crystal  space group  system  functional  remark  result
monoclinic CrAu₄  #12  +1.5% biaxial strain parallel to (001)  GGA-PBEsol  -  volume per atom 16.6 Å3/atom
tetragonal lithium perrhenate  #82  -  mBEEF  doubtful  mh* (harmonic average over directions) 3.768 m_e